crystal; space group; theory; result
Y2CoNi2; Immm; r2SCAN; "shortest Co–Ni bond length 2.40 Å; shortest Y–Ni bond length 2.90 Å"
Ca3Ge3V2O12; P-1, triclinic; r²SCAN+U; "shortest Ge–O bond length 1.76 Å; shortest V–O bond length 2.00 Å; shortest Ca–O bond length 2.37 Å"
Cs4KCd3F12; Im-3m, cubic; r2SCAN; "shortest Cd–F bond length 2.08 Å; shortest K–F bond length 2.47 Å; shortest Cs–F bond length 3.22 Å"
C13H6F5NO2; P-1, triclinic; r²SCAN+rVV10; "shortest H–N bond length 1.01 Å; shortest H–O bond length 1.01 Å; shortest C–H bond length 1.07 Å; shortest C–O bond length 1.25 Å; shortest C–F bond length 1.32 Å; smallest carbon–carbon separation d_min 1.38 Å"
Sr2Ni3GaGe4; P-4m2, tetragonal; r2SCAN; "shortest Ni–Ge bond length 2.41 Å; shortest Ga–Ge bond length 2.55 Å; shortest Sr–Ge bond length 3.18 Å"
Ba2AgBiO6; Fm-3m, cubic; r2SCAN; "shortest Bi–O bond length 2.10 Å; shortest Ag–O bond length 2.11 Å; shortest Ba–O bond length 2.98 Å"
La7YCo3; P3m1, trigonal; r2SCAN; "shortest La–Co bond length 2.70 Å; shortest Y–Co bond length 2.71 Å"
Ni3RhZn; P2_1/m, monoclinic; r2SCAN; "shortest Ni–Zn bond length 2.47 Å; shortest Ni–Rh bond length 2.50 Å"
LaZn; Pnma, orthorhombic; r2SCAN; "smallest zinc–zinc separation d_min 2.84 Å; shortest La–Zn bond length 3.13 Å"
Sr10CuFe4O20; I4/m, tetragonal; r²SCAN+U; "shortest Fe–O bond length 1.86 Å; shortest Cu–O bond length 1.92 Å; shortest Sr–O bond length 2.48 Å"
YPdPtIn; P-6m2; r2SCAN; "shortest Pt–In bond length 2.74 Å; shortest Pd–In bond length 2.75 Å; shortest Y–Pd bond length 3.00 Å; shortest Y–Pt bond length 3.01 Å"
C2H16N4O18P2U2; P-1; r²SCAN+rVV10; shortest U–O bond length 1.78 Å